Computed values

With PBEsol, we obtain for trigonal ordered In0.75Al0.25As (space group P3m1, no. 156) (+1.5% biaxial strain parallel to (0001)) a lowest optical phonon frequency at Γ (imaginary shown as negative) of 35.84 1/cm.
Calculations on rhombohedral Al6InN7 (space group R3m, no. 160) with PET-OMat-S+D3(BJ) (machine-learned potential) yield a G_VRH of 113.2 GPa, a Hill-averaged Young's modulus of 282.1 GPa, an elastic constant C11 of 358.8 GPa, an elastic constant C12 of 109.1 GPa, an elastic constant C13 of 77.46 GPa and an elastic constant C33 of 423.4 GPa.
With r2SCAN+rVV10, we obtain for hexagonal PtTiSi (space group P6_3mc, no. 186) (remark: doubtful: it includes the strain energy of another functional's geometry) a heat of formation of -1.01 eV/atom.
With HSE06, we obtain for tetragonal ZnAg2GeTe4 (space group I-42m, no. 121) (remark: doubtful) a theoretical E_g^dir of 0.375 eV.
With PBEsol, we obtain for orthorhombic Pt3Pd3Co2 (space group Fmmm, no. 69) an average DOS within approximately ±0.4 eV of the Fermi level of 1.384 states/eV per atom, a spin polarization P close to the Fermi level of -49.50 %, a G_VRH of 94.03 GPa, a Hill-averaged Young's modulus of 248.9 GPa, a highest Gamma-point phonon wavenumber of the calculated cell of 258.4 1/cm and a maximum spin magnetic moment on a single atom of 1.998 μ_B.
With r2SCAN+rVV10, we obtain for tetragonal InV2 (space group I4/mmm, no. 139) (+1.5% [001] uniaxial strain) an average DOS within approximately ±0.2 eV of the Fermi level of 0.629 states/eV per atom, a Fermi-surface average of v_F of 3.847 10⁵ m/s, a direction-averaged Drude plasma frequency of 4.203 eV, an intraband plasma frequency ω_p (E ∥ ab) of 4.943 eV, a ⟨ρλ⟩ (orientational average) of 12.23 10⁻¹⁶ Ω m² and a basal-plane ρλ of 8.833 10⁻¹⁶ Ω m².
With r2SCAN+D3(BJ), we obtain for triclinic AlClBr2 (space group P1, no. 1) a heat of formation of -1.58 eV/atom.
Calculations on trigonal Pb2HfO6 (space group P-31m, no. 162) with r²SCAN yield a heat of formation of -1.80 eV/atom.